Calculated properties

| crystal | symmetry | system | functional | remark | result |
|---|---|---|---|---|---|
| 4H-SnS2 | P63mc | F on S's site, site 2b at 1/3 2/3 0.38 | r2SCAN+rVV10 with HSE06 band edges | further charges may be stable | number of unpaired electrons in the +1 charge state 0.00; number of unpaired electrons in the 0 charge state 1 |
| D019 WCo₃ | P6₃/mmc, hexagonal | Ge at infinite dilution | r2SCAN | it replaces Co | dissolution enthalpy under solute-saturated conditions 0.36 eV; relaxation volume ΔV_rel 3.5 Å³ per solute atom |
| ordered Ge₀.₅Si₀.₅S₂ | I4̄, tetragonal | Al at the Si position (AlSi) | r2SCAN with HSE06 band edges | further charges may be stable | zero-phonon energy for electron capture at a centre of charge 0 2.68 eV; lattice relaxation energy for electron capture by the 0 charge state 0.40 eV; average vibrational quantum for electron capture by a centre of charge 0 41 meV; lower bound on the electron–phonon coupling strength (Huang–Rhys S) for electron capture at defect charge 0 9.9; configuration-coordinate crossing-point barrier for electron capture by the 0 charge state 3.22 eV; PL band maximum ħω_max for radiative capture of a CBM electron in charge state 0 2.28 eV |
| barium lutetium oxide Ba₃Lu₄O₉ | R3, rhombohedral | neutral vacant O site (VO), 9b position, fractional coordinates (0.11, 0.76, 0.47), oxygen-rich conditions | r2SCAN | - | formation energy E_f 6.61 eV |